Calculated properties

Hg3BeSe4 (space group I-42m), interstitial Cd; r2SCAN+rVV10; change in total magnetic moment of the cell on adding one Cd atom: 0.00 μB
Zr4N5 (space group C2/m), interstitial Cd; DFT (r2SCAN); change in total magnetic moment of the cell on adding one Cd atom: 0.00 μB